Formula & System & Theory & Remark & Substitutional energy [eV] \\
\hline
ZrTiSnS$_6$ & bromine replacing sulfur (Br$_{\mathrm{S}}$) (site 1 of 2) in a sheet, 1 in 24 & DFT-LDA & doubtful: it includes the strain energy of another functional's geometry & -0.9 \\